{"formula": "Ni₆CrSb", "sg": "P4/mmm", "case": "under uniaxial strain of +1.6% in the [110] direction, other dimensions fixed", "xc": "PBEsol", "mean nearest-neighbour distance [Å]": 2.488, "shortest bond length from Sb to its first coordination sphere [Å]": 2.546, "maximum first-shell Sb–neighbour separation r_max [Å]": 2.625}
{"formula": "Y₂LaO₄", "sg": "Cmcm", "case": "in the LaSc₂O₄ lattice", "xc": "r2SCAN", "mean nearest-neighbour distance [Å]": 2.189, "average of the 6 shortest interatomic distances from the Y site [Å]": 2.213}
{"formula": "ZnLaCa", "sg": "I4mm", "case": "under uniaxial strain of +1.6% in the [100] direction, other dimensions fixed", "xc": "r2SCAN", "mean nearest-neighbour distance [Å]": 3.187, "shortest bond length from Zn to its first coordination sphere [Å]": 3.186, "maximum first-shell Zn–neighbour separation r_max [Å]": 3.188}
{"formula": "NiEu", "sg": "Cmcm", "case": "in the EuPd lattice", "xc": "PBEsol", "mean nearest-neighbour distance [Å]": 2.642, "average of the 9 shortest interatomic distances from the Ni site [Å]": 2.927}
{"formula": "ordered Cd₀.₇₅Hg₀.₂₅Te", "sg": "Fmm2", "case": "under uniaxial strain of +1.5% in the [110] direction, other dimensions fixed", "xc": "HSE06", "mean nearest-neighbour distance [Å]": 2.851, "shortest bond length from Cd to its first coordination sphere [Å]": 2.851, "maximum first-shell Cd–neighbour separation r_max [Å]": 2.859}
{"formula": "ordered NbAs₀.₅P₀.₅", "sg": "Cm", "case": "under uniaxial strain of +3% in the [001] direction, other dimensions fixed", "xc": "r2SCAN", "mean nearest-neighbour distance [Å]": 2.586, "shortest bond length from As to its first coordination sphere [Å]": 2.616, "maximum first-shell As–neighbour separation r_max [Å]": 2.659}
{"formula": "InB₃N₂Sb₂", "sg": "Pmm2", "case": "in the InB₃N₂As₂ lattice", "xc": "r²SCAN+rVV10", "mean nearest-neighbour distance [Å]": 1.763, "average of the 3 shortest interatomic distances from the Sb site [Å]": 1.862}
{"formula": "Al₂In₄NAs₅", "sg": "Pm", "case": "in the In₄Al₂NP₅ lattice", "xc": "r2SCAN", "mean nearest-neighbour distance [Å]": 2.334, "average of the 4 shortest interatomic distances from the As site [Å]": 2.484}
{"formula": "cubic TaAgO₃", "case": "in the KTaO₃ lattice", "xc": "PBEsol", "mean nearest-neighbour distance [Å]": 2.160, "average of the 12 shortest interatomic distances from the Ag site [Å]": 2.821}
{"formula": "MnCl₂", "sg": "P2₁", "case": "in the CrCl₂ lattice", "xc": "rVV10", "mean nearest-neighbour distance [Å]": 2.484, "average of the 4 shortest interatomic distances from the Mn site [Å]": 2.497}
{"formula": "MgPdAu6", "sg": "I4/mmm", "case": "-2.4% biaxial strain in the (001) plane, other dimensions held", "xc": "r2SCAN", "mean nearest-neighbour distance [Å]": 2.791, "shortest bond length from Pd to its first coordination sphere [Å]": 2.790, "maximum first-shell Pd–neighbour separation r_max [Å]": 2.809}
{"formula": "ZnPd₆Cr", "sg": "P4/mmm", "case": "collinear up-up-down state", "xc": "PBEsol", "mean nearest-neighbour distance [Å]": 2.695}